{"compound": "SiGeC3", "space_group": "Cm", "method": "PBEsol", "conduction-band effective mass [m_e]": 0.67}
{"compound": "ordered In0.2Al0.8N", "space_group": "Imm2", "method": "BLYP+D3", "conduction-band effective mass [m_e]": 0.32}
{"compound": "HfNb2WO10", "space_group": "P4mm", "method": "PBEsol", "conduction-band effective mass [m_e]": 0.86}
{"compound": "K2Ta2SeS3", "space_group": "P3m1", "method": "r2SCAN", "conduction-band effective mass [m_e]": 0.77}